CaMg2Bi2 (P-3m1) by DFT-PBE → E_form -0.56 eV/atom
cubic Li3Bi (#225) by DFT-PBEsol → lowest q = 0 optical phonon frequency ν_opt (minus sign if imaginary) 167.9 1/cm, Tr(κ_L)/3 at 300 K 2.466 W/m-K, average κ_L at 300 K (isotopically pure) 2.473 W/m-K